Computed values

Q: What does HSE06 give for Cs2K2CdP2 [R-3m, no. 166]?
A: The a-axis lattice constant is 5.858 Å and the lattice constant c is 29.29 Å.

Task: estimate the r²SCAN result for an Ag_{In} center in indium(III) sulfide [R-3c, no. 167] (substitution level 1/16).
Answer: a-axis lattice constant 6.593 Å, lattice constant c 17.71 Å, ⟨d⟩ from the doped site to its 6 NNs 2.609 Å and ΔV/V (per-atom volumes) -0.345 %

Task: estimate the PBEsol result for a (100) film of BaAu4As2 (~12 Å thick, indexed on the ordered crystal's axes).
Answer: a-axis lattice constant 6.165 Å, b-axis length 6.613 Å, nearest-neighbor distance averaged over all atoms 2.601 Å and separation of the outermost nuclei along the surface normal 11.02 Å

Q: What does r2SCAN+D3(BJ) give for an I_{Te} center (site 1 of 4) in ditellurium bromide [Pnma, no. 62] (substitution level 1/32) (remark: doubtful: two programs disagree under rVV10)?
A: The a-axis lattice constant is 15.28 Å.

Q: What does r²SCAN give for Ru substituting for Li in ferroelectric LiTaO3 [R3c] (1 in 8)?
A: The a-axis lattice constant is 5.117 Å, the lattice constant c is 13.97 Å, the ⟨d⟩ from the doped site to its 6 NNs is 2.128 Å and the ΔV/V (per-atom volumes) is 0.436 %.

Task: estimate the r2SCAN+D3(BJ) result for Bi2SSe2 [Cm, no. 8].
Answer: a-axis lattice constant 7.106 Å, b-axis length 4.103 Å, lattice constant c 9.903 Å, crystal density 7.202 g/cc, nearest-neighbor distance averaged over all atoms 2.845 Å and mean Bi–neighbor distance (6 nearest neighbors) 2.931 Å

Task: estimate the r²SCAN result for As substituting for O (site 1 of 2) in hexagonal BaTiO3 [P63/mmc] (1 in 18).
Answer: a-axis lattice constant 5.780 Å, lattice constant c 14.39 Å, ⟨d⟩ from the doped site to its 2 NNs 2.618 Å and ΔV/V (per-atom volumes) 5.067 %

Task: estimate the r²SCAN result for Y2Cu2Se [P-6m2, no. 187].
Answer: a-axis lattice constant 4.031 Å, lattice constant c 7.608 Å, crystal density 5.954 g/cc, nearest-neighbor distance averaged over all atoms 2.732 Å and mean Se–neighbor distance (6 nearest neighbors) 3.020 Å

Q: What does r²SCAN give for a Pb_{Ag} center in silver aluminium sulfide [P3m1, no. 156] (substitution level 1/9)?
A: The a-axis lattice constant is 3.526 Å, the lattice constant c is 6.995 Å, the ⟨d⟩ from the doped site to its 4 NNs is 2.940 Å and the ΔV/V (per-atom volumes) is 2.640 %.

Task: estimate the r²SCAN result for Cd substituting for In (site 1 of 5) in In5Al2NP6 [Cm] (6.67% Cd).
Answer: a-axis lattice constant 17.36 Å, b-axis length 3.984 Å, lattice constant c 9.821 Å, ⟨d⟩ from the doped site to its 4 NNs 2.490 Å and ΔV/V (per-atom volumes) 0.058 %

Task: estimate the PBEsol result for a Te_{Se} center in NaCl-type tin monoselenide (substitution level 1/16).
Answer: a-axis lattice constant 5.967 Å, ⟨d⟩ from the doped site to its 6 NNs 3.058 Å and ΔV/V (per-atom volumes) 1.125 %

Task: estimate the HSE06 result for N substituting for S in LaSF [P4/nmm] (1 in 8).
Answer: a-axis lattice constant 3.977 Å, lattice constant c 7.100 Å, ⟨d⟩ from the doped site to its 13 NNs 3.151 Å and ΔV/V (per-atom volumes) -1.452 %

Q: What does r2SCAN+D3(BJ) give for Bi4As2Se3 [P-3m1, no. 164]?
A: The a-axis lattice constant is 4.169 Å and the lattice constant c is 16.68 Å.

Q: What does r²SCAN give for Zr5S2 [P-1, no. 2]?
A: The a-axis lattice constant is 6.184 Å, the b-axis length is 6.441 Å and the lattice constant c is 7.618 Å.

Q: What does r²SCAN give for CsGeO6I [P312, no. 149]?
A: The a-axis lattice constant is 5.042 Å and the lattice constant c is 6.881 Å.

Q: What does r²SCAN give for a sheet of AsP?
A: The a-axis lattice constant is 3.434 Å and the separation of the outermost nuclei along the surface normal is 1.299 Å.